1. Na$_7$KO$_4$ [Imm2, #44]: PBEsol average electron effective mass 0.30 mₑ
2. Au$_3$PdZr$_2$ [P4mm, #99], cadmium substituting for palladium, 1-in-4 replacement: vdW-DF-cx (remark: doubtful: it includes the strain energy of another functional's geometry) substitution energy 1.60 eV
3. SnNi$_6$Sr$_2$ [C2/m, #12]: PET-OMat-S (machine-learned potential) shear modulus (VRH average) 26.61 GPa, polycrystalline Young's modulus (Hill) 71.66 GPa, ω$_{max}$(Γ) of the simulation cell 235.3 cm^-1, isotropic Poisson ratio (VRH) 0.346, polycrystalline longitudinal sound velocity 4.032 km/s, polycrystalline transverse sound velocity 1.955 km/s
4. Cu$_2$Pt(001) [I4$_1$/amd, #141], 5.6-Å-thick slab: HSE12s theoretical energy gap 0.00 eV
5. Hg$_2$MgS$_3$(100) [Cmc2$_1$, #36], 18.4-Å-thick slab: HSE06 theoretical direct band gap 2.085 eV
6. ZnPt$_{14}$V [P4/mmm, #123], neutral platinum vacancy (site 1 of 5), 32-atom host supercell: r²SCAN+D3(BJ)-ATM DOS near E$_F$ (about ±0.4 eV) 1.006 states/eV per atom
7. TlPbRbBr$_6$ [P312, #149]: PET-OMAD-S (machine-learned potential) (remark: without LO-TO splitting) top zone-centre optical mode 144 cm^-1
8. CuBC$_4$N$_4$ [P$\bar{4}$3m, #215], tungsten substituting for copper, 1-in-4 replacement: optB86b-vdW (remark: doubtful: it includes the strain energy of another functional's geometry) substitution energy 3.33 eV
9. PdSe$_2$ [Pa$\bar{3}$, #205], antimony substituting for palladium, 1-in-8 replacement: r²SCAN lattice constant a 6.331 angstrom, average bond length at the dopant site (6 nearest neighbors) 2.885 angstrom, relative change in volume per atom 4.594 %
10. Cd$_7$MgTe$_8$ [Fmm2, #42], arsenic substituting for tellurium (site 1 of 4), 1-in-24 replacement: r²SCAN-L (remark: doubtful: it includes the strain energy of another functional's geometry) substitution energy 1.60 eV
11. WNb$_2$SeS$_5$ [Cm, #8]: r²SCAN+D3(BJ) E$_{form}$ -1.03 eV atom⁻¹
12. PdBaCl$_4$(010) [Pbcn, #60], 18.6-Å-thick slab: HSE06 E$_{surf}$ 0.19 J/m2
13. V$_5$Ti(100) [Cmmm, #65], 8.6-Å-thick slab: LDA DOS near E$_F$ (about ±0.2 eV) 1.678 states/eV per atom
14. Pd$_5$Pt(010) [C2/m, #12], 12.4-Å-thick slab: PET-MAD-S 1.6 (machine-learned potential) E$_{surf}$ 1.81 J/m2
15. Ni$_3$Pd$_3$Ge$_2$Si(10$\bar{1}$0) [P$\bar{6}$2m, #189], 21.5-Å-thick slab: HSE06 theoretical energy gap 0.00 eV
16. Pd$_2$Fr$_4$SbAs [Amm2, #38]: r²SCAN DOS near E$_F$ (about ±0.4 eV) 0.589 states/eV per atom, alloy formation enthalpy from the Amm2 parent compounds Fr$_2$PdAs and Fr$_2$PdSb 15.87 meV atom⁻¹